compound  symmetry  system  functional  calculated electronic band gap [eV]  experimental value
W₂PbCaO₈  I-4, no. 82  pressurized to 15 GPa  r²SCAN+SOC  2.55  -
paraelectric LN  R-3c, no. 167  -  HSEsol  3.81  LiNbO3 (trigonal, R3c): band gap = 4.0 eV
CuKH₂O₂  C2, no. 5  -  r²SCAN  2.71  -
gold monobromide (AuBr)  -  free-standing 2D crystal  HSE06  1.39  -